First-principles data

r2SCAN meta-GGA run on AgAu (P4/mmm), (101) surface, 9.4 Å film finished: density of states within about 0.2 eV of the Fermi energy = 0.286 states/eV per atom
GGA-PBE run on B32 ZnLi, substitutional Cd impurity at the Zn site (CdZn), 1 in 16 finished: density of states within about 0.4 eV of the Fermi energy = 0.323 states/eV per atom
GGA-PBEsol run on Pb3SiC2, neutral Pb antisite on the Si site (PbSi) in a sheet, 24-atom cell finished: density of states within about 0.4 eV of the Fermi energy = 0.298 states/eV per atom
PBE+D3(BJ) run on ZrPCl (P3m1) finished: lattice parameter along the a axis = 3.662 Å, lattice parameter c = 5.921 Å, density ρ = 3.807 g/cm3, average nearest-neighbour interatomic distance = 2.575 Å, average layer spacing d_avg = 5.921 Å
GGA-PBE run on Hf2V2GeSi (P4mm), neutral H interstitial, 24-atom cell, from the pure elements finished: E_f = -0.3 eV
HSE06 hybrid DFT run on ordered Cd0.2Hg0.2Zn0.6S (R3m) finished: calculated band gap = 1.9 eV
GGA-PBE run on B2 TiRu (110) surface, 8.7 Å film finished: specific surface energy = 2.5 J/m²
r2SCAN+rVV10 run on Sr2NiWO6 (I4/m), (100) surface, 11.2 Å film (remark: not the ground state) finished: electron affinity χ = 4.2 eV
DFT-LDA run on ordered W0.25Mo0.75Se0.25Te1.75 (P3m1) (remark: doubtful: it includes the strain energy of another functional's geometry) finished: formation energy = -0.2 eV atom⁻¹
GGA-PBEsol run on Cs3TeH (Pm-3m) finished: average volume per atom = 38 Å³ per atom
DFT-LDA run on WMo3TeS7 (Pm) (remark: doubtful: it includes the strain energy of another functional's geometry) finished: formation energy = -0.8 eV atom⁻¹
GGA-PBEsol run on anatase HfO2 (I41/amd), (100) surface, 4.0 Å film finished: specific surface energy = 1.0 J/m²
GGA-PBE run on AlNi3 (Fm-3m) finished: lattice parameter along the a axis = 5.672 Å, density ρ = 7.390 g/cm3, average nearest-neighbour interatomic distance = 2.456 Å, mean interatomic distance between nickel and its 8 nearest neighbouring atoms = 2.456 Å; vs experiment: AlNi3 (Pm-3m): density 7.5 g/cm³
r2SCAN meta-GGA run on SnGeSi4 (Imm2) finished: directional harmonic mean hole mass ⟨1/mh*⟩⁻¹ = 0.158 m_e
GGA-PBE run on TaNbP2 (Imm2), S substituting for P (next to 4 Nb and 2 Ta), 1 in 18 (remark: doubtful) finished: substitutional energy = -0.1 eV
PW91 run on BiAg3Se3 (R3c) (remark: doubtful: it includes the strain energy of another functional's geometry) finished: formation energy = -0.2 eV atom⁻¹
r2SCAN+rVV10 run on Ga2Sc2Mg (P4/mbm) finished: density of states within about 0.2 eV of the Fermi energy = 0.626 states/eV per atom
r2SCAN meta-GGA run on Li4Cl3F (Pm-3m) finished: density ρ = 2.134 g/cm3, average nearest-neighbour interatomic distance = 2.460 Å, lattice parameter along the a axis = 4.920 Å, mean interatomic distance between fluorine and its 6 nearest neighbouring atoms = 2.460 Å, mean interatomic distance between chlorine and its 6 nearest neighbouring atoms = 2.460 Å
GGA-PBEsol run on ordered Zr0.5Ti0.5Si2 (010) surface (Amm2), 7.2 Å film (remark: doubtful: it includes the strain energy of another functional's geometry) finished: specific surface energy = 2.2 J/m²
r2SCAN meta-GGA run on Cu3InO2 (0001) surface (R-3m), 13.0 Å film finished: calculated min. direct gap = 0.406 eV
r2SCAN meta-GGA run on ordered Sb2Se0.5S2.5, two-dimensional crystal (remark: doubtful) finished: ionisation energy = 6.2 eV
GGA-PBEsol run on monoclinic NaOH (010) surface, 6.8 Å film finished: calculated min. direct gap = 2.839 eV
GGA-PBE run on Co, (001) film, about 14 Å thick, with Fe for the outermost Co finished: net magnetization = 1.9 μB/atom
PET-OMat-S (machine-learned potential) run on LiZrTa (P63/mmc), (10-10) surface, 8.2 Å film finished: specific surface energy = 1.4 J/m²